DFT results

| compound | space group | theory | remark | formation energy from the elements [eV per atom] | measured |
|---|---|---|---|---|---|
| GaB3As2PSb | Cm, No. 8 | PET-OMat-S (machine-learned potential) | - | 0.15 | - |
| AuNiSn | P4/nmm | hybrid DFT (HSE06) | doubtful: it includes the strain energy of another functional's geometry | -0.11 | - |
| MgZnPbSnTe4 | P2/m, No. 10 | DFT (r2SCAN) | - | -0.46 | - |
| CaIn2PbI5Br | P1, No. 1 | hybrid DFT (HSE06) | - | -1.06 | - |
| Sn6S5Se | C2/m, No. 12 | DFT (PBEsol) | - | -0.46 | - |
| In3GaAsSb3 | R3m, No. 160 | MS0 | - | -0.14 | - |
| MgPt2Ga | P4/mmm | TM | - | -0.75 | - |
| Sc2IrZn | Fm-3m | SCAN+rVV10 | - | -0.86 | - |
| SnGe4Se4Te | R3m, No. 160 | DFT (PBEsol) | - | -0.24 | - |
| HfRu2P2 | I4/mmm, No. 139 | DFT (PBEsol) | - | -0.86 | - |
| ScIrCu6 | Fm-3m, No. 225 | vdW-DF-C09 | doubtful: it includes the strain energy of another functional's geometry | -0.02 | - |
| SnZn4Se4Te | R3m, No. 160 | hybrid DFT (HSE06) | doubtful: it includes the strain energy of another functional's geometry | -0.53 | - |
| TiRhAg2 | I4/mmm, No. 139 | r²SCAN+rVV10 | - | -0.20 | - |
| Sn3Ge7 | R3m, No. 160 | MS-PBEl | doubtful: it includes the strain energy of another functional's geometry | 0.08 | - |
| TaAlSi | Fdd2, No. 43 | DFT (PBEsol) | - | -0.42 | - |
| AgCdIrH6 | F-43m, No. 216 | hybrid DFT (HSE06) | - | -0.05 | - |
| Ti2Pt2S7Te | Cm | DFT (PBEsol) | - | -0.82 | - |
| Ta3NbCr2 | P4/mmm, No. 123 | SevenNet-0 (machine-learned potential) | - | -0.05 | - |
| Sr2LaFe2RuO9 | P-3m1, No. 164 | hybrid DFT (HSE06) | - | -2.25 | - |
| InB3P2Sb2 | P-4m2, No. 115 | MS0 | - | 0.21 | - |
| Ga2S5 | C2/m | r²SCAN+D3(BJ) | - | -0.52 | - |
| W2N | P63/mmc | DFT (r2SCAN) | - | -0.25 | W2N (Fm-3m): formation enthalpy -0.249 eV/atom (298 K) |
| VPd6In | P4/mmm | PET-OMat-S (machine-learned potential) | - | -0.38 | - |
| La2GaSi2 | P4/mbm, No. 127 | hybrid DFT (HSE06) | - | -0.72 | - |
| Ti4PtZn | P4/mmm, No. 123 | DFT (r2SCAN) | - | -0.48 | - |
| CsBeSb | P-6m2, No. 187 | PET-OMAD-S (machine-learned potential) | - | -0.21 | - |
| Ni3InN | Pm-3m, No. 221 | RPA@PBEsol | doubtful: it includes the strain energy of another functional's geometry | -0.07 | - |
| SrGaAlTeSe3 | Aem2, No. 39 | PET-OMAD-S (machine-learned potential) | - | -1.04 | - |
| CdLa2PbO6 | R3, No. 146 | DFT (PBEsol) | - | -2.22 | - |
| Ba2CrTaO6 | Fm-3m, No. 225 | DFT (PBEsol) | not the ground state | -2.87 | - |
| Hf3VC4 | I4/mmm, No. 139 | hybrid DFT (HSE06) | doubtful: it includes the strain energy of another functional's geometry | -0.79 | - |
| Ni2PdSe4 | Cmmm | r²SCAN+rVV10 | - | -0.23 | - |